DFT results

ScAl2N3 in Cm, #8, C(N) center (site 2 of 6), 8.33% C doping by PBEsol => total spin magnetic moment of the cell 0.998 μB, maximum site-projected spin moment 0.282 μB